Calculated properties

Within r²SCAN+rVV10, the reaction SnCl4 → SnCl3* + Cl* on a-Al2O3 (7.2 OH/nm²) (in-plane cell area 1.11 nm²) (remark: one patch of a glass that a learned potential made; other bonds change too; the slab has a lower form) is found to have a Bader charge of the reacting O atom at the transition state of -1.50 e, a Bader charge of the reacting Al atom at the transition state of 2.58 e, a Bader charge of the reacting Sn atom at the transition state of 2.27 e and a Bader charge of the reacting Cl atom at the transition state of -0.83 e.

The etch step (*Ge)(*Si)(*SiH)SiF + HF(g) + H2O(g) → (*Ge)(*Si)SiF2 + *SiH2 + H2O(g) (HF breaking the Si-Si dimer bond, with H2O as the proton's relay; Ge in place of one of the site's Si neighbours) on dimer-reconstructed Si(100)-(2×1) surface with each dimer atom capped by one H (1.18 nm² slab cell) was studied in r²SCAN+rVV10, where its Si-F distance at the transition state (a bond that the reaction forms) equals 1.67 Å, its O-H distance at the transition state (a bond that the reaction forms) equals 1.01 Å, its Si-H distance at the transition state (a bond that the reaction forms) equals 2.09 Å, its F-H distance at the transition state (a bond that the reaction breaks) equals 1.53 Å, its O-H distance at the transition state (a bond that the reaction breaks) equals 1.05 Å and its Si-Si distance at the transition state (a bond that the reaction breaks) equals 3.29 Å.

Within rev-vdW-DF2, SiH3SiH2SiH2 on Ni-terminated δ-Ni2Si(100), axes b < a < c (remark: this method missed its lab check; an adsorbate has partly split) is found to have a formation energy (against SiH4(g) and H2(g)) of -3.74 eV.

Within r²SCAN+rVV10, polar orthorhombic (Pca21) Hf0.5Zr0.5O2 with Sm on 6.25% of the cation sites and compensating vacancies on 1.56% of the O sites (0 GPa, one Hf15Zr15Sm2O63 quasirandom supercell, spatially uniform +P to −P switching, tetragonal pathway) (remark: the tetragonal structure is distorted; 4f levels left out) is found to have a volume per cation site (at the transition state) of 34.04 Å³ and a calculated band gap (at the transition state) of 4.08 eV.

Within PBE0-D3(BJ)//ωB97X-D3(BJ), the gas-phase ion-pair formation e⁻ + SiCl2BrI → SiCl2Br⁺ + I⁻ + e⁻ (remark: not checked against measurements) is found to have a thermochemical threshold energy at 0 K of 7.89 eV.

Within DFT-r2SCAN, an In atom (bonded to 5 O; to 6 O without the defect; 2.44 Å from the defect) at interstitial H (charge -1; as a hydroxyl; nearest metals In at 2.4 Å, In at 2.7 Å, In at 2.7 Å, In at 2.7 Å and In at 2.8 Å) in amorphous In-Zn oxide (In:Zn = 5:1) (remark: not checked against measurements; a learned potential made the glass; it may ionize in a larger cell; metals trap two of the electrons, and in HSE06 such forms are almost never as stable as charge +1; without the cell's charged background, about 0.2 eV higher per unit of positive charge; with the core hole its sign may differ) is found to have an initial-state In 1s binding-energy shift (relative to its element's mean in the defect-free film) of 0.35 eV and an initial-state In 1s binding-energy shift (relative to the same atom without the defect) of 0.24 eV.

Within HSE06 on r²SCAN geometries, a Ga atom (bonded to 4 O at 1.83 to 1.91 Å) in amorphous oxide with a metal composition of In:Ga:Zn = 1:3:6 (sample 1, generated by quenching, no defect introduced) (remark: such values missed their lab check; a learned potential made the glass) is found to have a quadrupole coupling C_Q of ⁷¹Ga of 22.1 MHz.

gaseous Ge(CH2tBu)Cl3 (name: trichloro(neopentyl)germane) was studied in B2GP-PLYP-D3(BJ)//ωB97X-D3(BJ) (remark: not checked against measurements; the ion is at best metastable), where its adiabatic ionization energy equals 9.81 eV.

Within transition-state theory on rev-vdW-DF2//r²SCAN+rVV10, the reaction Hf(MeCp)2Me(OMe) → Hf(MeCp)2(OMe)* + Me* (Hf(MeCp)2Me(OMe) = methoxo(methyl)bis(methylcyclopentadienyl)hafnium) on amorphous WO3 with 4.1 OH per nm² (a model of tungsten's native oxide) (1.46 nm² cell, gas at 10 Pa) (remark: this method missed its lab check on sticking probabilities; a lower path may exist; one patch of a glass that a learned potential made; with estimated vibrations) is found to have a log10 of the net rate per site in s⁻¹, ignoring competing reactions (150 °C) of -7.6, a log10 of the net rate per site in s⁻¹, ignoring competing reactions (250 °C) of -7.0, a log10 of the net rate per site in s⁻¹, ignoring competing reactions (350 °C) of -6.5 and a log10 of the net rate per site in s⁻¹, ignoring competing reactions (450 °C) of -6.5.

Within rev-vdW-DF2 on r²SCAN+rVV10 geometries, isolated Ag atom on free-standing monolayer 1H-MoS2 stretched biaxially by 6%, with two closest-spaced S vacancies on opposite faces (remark: the same calculation in r2SCAN+rVV10 missed its lab check) is found to have a binding energy (at its deepest site, against the free atom, positive if bound) of 2.78 eV, an energy relative to the free atom (at the transition state for passing through) of -1.47 eV, an energy relative to an adatom on the pristine sheet (at its deepest site) of -1.78 eV and an energy relative to an adatom on the pristine sheet (at the transition state for passing through) of -0.48 eV.

Within DFT-PBEsol, Hg_Ga in wurtzite GaN (space group No. 186) (in the q = -1 charge state) (remark: from a small supercell, whose images affect the defect strongly) is found to have an on-site force constant of Hg (softest direction) of 9.5 eV/Å², an on-site force constant of Hg (intermediate direction) of 9.5 eV/Å² and an on-site force constant of Hg (stiffest direction) of 11.0 eV/Å².

the gas-phase dissociative electron attachment e⁻ + AlH2(OEt) → AlH2 + OEt⁻ was studied in r²SCAN-D4//ωB97X-D3(BJ) (remark: not checked against measurements), where its thermochemical threshold energy at 0 K equals 3.13 eV.